Within RPBE//rev-vdW-DF2, the reaction H2O* + Cl* → HCl* + OH* on Ir(111) is found to have a transition-state energy relative to the separately adsorbed reactants of 1.37 eV. *CHC(C)O + *O → *CC(C)O + *OH on Mo(111) was studied in RPBE//rev-vdW-DF2, where its transition-state energy relative to the separately adsorbed reactants equals 1.58 eV.